First-principles data

Crystal, Space group, Case, Functional, Remark, N↑ − N↓ in the atom's Voronoi cell [electrons]
monoclinic hafnium oxide, P2₁/c, "pair made of Sn incorporated on the Hf sublattice and Sn incorporated on the Hf sublattice, charge -1, spin 1/2, about C1 symmetry, nucleus: O with 3 Hf at 2.12 to 2.20 Å and 1 Sn at 2.36 Å, 2.36 Å from the atom with the most spin", r²SCAN on HSE06 geometries, this charge is never the stable one, 0.068